* diamond (carbon), substitutional fluorine, charge +2, spin 1/2, about C3v symmetry, nucleus: C with 1 F at 1.46 Å and 3 C at 1.51 Å, 2.93 Å from the atom with the most spin: PBEsol on HSE06 geometries isotropic HFCC for ¹³C 8.89 MHz, b(¹³C) (where A∥ = a + 2b) 6.11 MHz, local spin population from Voronoi analysis 0.046 electrons
* 4H-SiC (space group P63mc), In on Si's site, 4H polytype, charge 0, spin 1/2, on the hexagonal site of Si, about C1 symmetry, nucleus: C with 3 Si at 1.84 to 1.86 Å and 1 In at 2.13 Å, 3.47 Å from the atom with the most spin: hybrid DFT (HSE06) isotropic HFCC for ¹³C 14.6 MHz, b(¹³C) (where A∥ = a + 2b) 18.1 MHz, local spin population from Voronoi analysis 0.178 electrons, s contribution to the site's PAW-sphere spin magnetisation 0.005 electrons, N_p↑ − N_p↓ in the atom's PAW sphere 0.101 electrons